Calculated properties

Calculations on antipolar orthorhombic (Pbca) ZrO2 with Si on 12.5% of the cation sites, with the dopants filling adjacent cation planes in turn, normal to the polar phase's c axis (supercell of Zr28Si4O64, σ_ij = 0 for all components) with DFT-LDA (remark: not checked against measurements; the monoclinic phase is strongly distorted) yield an energy difference from the monoclinic phase, E − E_monoclinic of 61.7 meV per formula unit. With r2SCAN meta-GGA, we obtain for ZrO2 + 18.8 at.% Nd (cation basis), orthorhombic Pbca, antipolar, with 4.69% of O sites empty to balance the dopant charge (stress-free, Zr26Nd6O61 SQS supercell, one configuration) (remark: not checked against measurements) an energy difference from the monoclinic phase, E − E_monoclinic of 2.3 meV per formula unit.